First-principles data

chlorinated monoclinic HfO2(-111), with 9.2 Cl per nm², reaction Hf* + 4 Cl* + DME(g) → Hf vacancy + HfCl4(DME)(g) (DME = 1,2-dimethoxyethane) at a top Hf atom (originally bonded to 4 O and 3 Cl), 1.31 nm² cell by RPBE//r2SCAN+rVV10 (remark: not checked against measurements; includes the strain of a crowded layer; may include a rearrangement of the surface) => overall reaction energy per atom removed -2.73 eV
α-AlF3 (11-20) surface, reaction Al* + 3 F* + 3 Hhfac(g) → Al vacancy + Al(hfac)3(g) + 3 HF(g) at a top Al atom (originally bonded to 5 F), A = 1.39 nm² per surface cell by rev-vdW-DF2//r2SCAN+rVV10 (remark: r2SCAN+rVV10 missed its lab check on which materials etch) => overall reaction energy per atom removed 2.30 eV
YF3(010), reaction Y* + 3 F* + 2 SiH4(g) → Y vacancy + YH2F(g) + 2 SiH3F(g) at a top Y atom (originally bonded to 8 F), 1.66 nm² cell by RPBE//r2SCAN+rVV10 (remark: r2SCAN+rVV10 missed its lab check on which materials etch) => overall reaction energy per atom removed 6.22 eV
fluorinated α-Al2O3(0001) with 10.2 F/nm², reaction Al* + 3 F* + 3 Hhfac(g) → Al vacancy + Al(hfac)3(g) + 3 HF(g) at a top Al atom (originally bonded to 3 F and 3 O), on a reconstructed surface, cell area 1.37 nm² by ωB97M-V//r2SCAN+rVV10 (remark: r2SCAN+rVV10 missed its lab check on which materials etch; the starting site has a lower form; the surface has many rebuilt forms, and lower ones may exist) => overall reaction energy per atom removed 2.99 eV
F-terminated wurtzite ZnO(10-10) with 11.9 F/nm², reaction Zn* + 2 F* + CF3COOH(g) → Zn vacancy + ZnF(CF3COO)(g) + HF(g) at a top Zn atom (originally bonded to 4 F and 1 O), A = 1.34 nm² per surface cell by ωB97M-V//r2SCAN+rVV10 (remark: r2SCAN+rVV10 missed its lab check on which materials etch; the surface is metastable, as it has a lower form) => overall reaction energy per atom removed 2.54 eV
β-ZrF4(100), reaction Zr* + 4 F* + HBr(g) → Zr vacancy + ZrF3Br(g) + HF(g) at a top Zr atom (originally bonded to 6 F), 1.54 nm² cell by HSE06-D3(BJ)//r2SCAN+rVV10 (remark: r2SCAN+rVV10 missed its lab check on which materials etch) => overall reaction energy per atom removed 3.22 eV
(100) face of β-ZrF4, reaction Zr* + 4 F* + 3 SiBr4(g) → Zr vacancy + ZrFBr3(g) + 3 SiFBr3(g) at a top Zr atom (originally bonded to 6 F), A = 1.54 nm² per surface cell by ωB97M-V//r2SCAN+rVV10 (remark: r2SCAN+rVV10 missed its lab check on which materials etch) => overall reaction energy per atom removed 2.53 eV
amorphous HfF4 model, reaction Hf* + 4 F* + 3 Hhfac(g) → Hf vacancy + HfF(hfac)3(g) + 3 HF(g) at a top Hf atom (originally bonded to 6 F), A = 1.39 nm² per surface cell by HSE06-D3(BJ)//r2SCAN+rVV10 (remark: r2SCAN+rVV10 missed its lab check on which materials etch; one site of one small amorphous model) => overall reaction energy per atom removed 2.26 eV
pristine bixbyite Y2O3(111) surface, reaction Y* + 3 HCl(g) + 2 CO(g) → Y vacancy holding 3 H + YCl3(CO)2(g) at a top Y atom (originally bonded to 5 O), A = 1.94 nm² per surface cell by ωB97M-V//r2SCAN+rVV10 (remark: not checked against measurements) => overall reaction energy per atom removed -1.18 eV
sixfold-coordinated site on ScF3(100), reaction Sc* + 3 F* + HCl(g) → Sc vacancy + ScF2Cl(g) + HF(g) at a top Sc atom (originally bonded to 6 F), A = 1.62 nm² per surface cell by HSE06-D3(BJ)//r2SCAN+rVV10 (remark: r2SCAN+rVV10 missed its lab check on which materials etch; includes a rearrangement of the surface; the vacancy's form may be peculiar to r2SCAN+rVV10) => overall reaction energy per atom removed 5.13 eV
bulk LaCl3 [P63/m], etch reaction LaCl3(s) + TMEDA(g) → LaCl3(TMEDA)(g) (TMEDA = tetramethylethylenediamine) by HSE06-D3(BJ)//r2SCAN+rVV10 (remark: only r2SCAN+rVV10 has a lab check's verdict) => overall reaction energy per atom removed 1.43 eV
bulk LaF3 [P-3c1], etch reaction LaF3(s) + 2 H(Me2amd)(g) → LaF(Me2amd)2(g) + 2 HF(g) (Me2amd = N,N'-dimethylacetamidinate) by r2SCAN+rVV10 => overall reaction energy per atom removed 5.59 eV
bulk Ru [P63/mmc], etch reaction Ru(s) + 2 HCl(g) + 2 CO(g) → RuCl2(CO)2(g) + H2(g) by rev-vdW-DF2//r2SCAN+rVV10 (remark: only r2SCAN+rVV10 has a lab check's verdict) => overall reaction energy per atom removed -0.69 eV
amorphous GaF3, reaction Ga* + 3 F* + 3 Hhfac(g) → Ga vacancy + Ga(hfac)3(g) + 3 HF(g) at a top Ga atom (originally bonded to 5 F), 1.39 nm² cell by rev-vdW-DF2//r2SCAN+rVV10 (remark: r2SCAN+rVV10 missed its lab check on which materials etch; one site of one small amorphous model) => overall reaction energy per atom removed 1.26 eV
solid CoCl2 [R-3m], etch reaction CoCl2(s) + 2 NH3(g) → CoCl2(NH3)2(g) by rev-vdW-DF2//r2SCAN+rVV10 (remark: only r2SCAN+rVV10 has a lab check's verdict; another spin state is close in energy) => overall reaction energy per atom removed -0.15 eV
ZnF2(110) with a single ZnF2 unit added, reaction Zn* + 2 F* + 2 SiCl4(g) → ZnCl2(g) + 2 SiFCl3(g) at the added Zn atom (originally bonded to 5 F), A = 1.65 nm² per surface cell by RPBE//r2SCAN+rVV10 (remark: r2SCAN+rVV10 missed its lab check on which materials etch) => overall reaction energy per atom removed -1.42 eV
bulk CuCl2 [C2/m], etch reaction CuCl2(s) + 2 HBr(g) → CuBr2(g) + 2 HCl(g) by HSE06-D3(BJ)//r2SCAN+rVV10 (remark: only r2SCAN+rVV10 has a lab check's verdict) => overall reaction energy per atom removed 1.66 eV
fluorinated monoclinic ZrO2(-111), with 18.0 F per nm², reaction Zr* + 4 F* + 2 SiH4(g) → Zr vacancy + ZrH2F2(g) + 2 SiH3F(g) at a top Zr atom (originally bonded to already come out onto the surface, 6.4 Å from its site, and has 6 F), in a rebuilt form of the surface, 1.33 nm² cell by r2SCAN+rVV10 (remark: this method missed its lab check on which materials etch; the surface has many rebuilt forms, and lower ones may exist; the surface is metastable, as it has a lower form) => overall reaction energy per atom removed 4.85 eV
fluorinated bixbyite In2O3(111), with 3.4 F per nm², reaction In* + 3 F* + SiCl4(g) → In vacancy + InF2Cl(g) + SiFCl3(g) at a top In atom (originally bonded to 3 O and 3 F), 1.78 nm² cell by r2SCAN+rVV10 (remark: this method missed its lab check on which materials etch) => overall reaction energy per atom removed 5.46 eV